DFT results

amorphous InGaZnO4, O atom (bonded to 1 Ga and 2 Zn; 3.39 Å from the defect) at interstitial H (charge +1; as a hydroxyl; nearest metals Zn at 2.3 Å, Zn at 2.3 Å, Zn at 2.6 Å, Zn at 2.6 Å and In at 2.8 Å) | r2SCAN (remark: such values missed their lab check; a learned potential made the glass) | oxygen-17 quadrupolar coupling C_Q 4.32 MHz | EFG asymmetry parameter η 0.45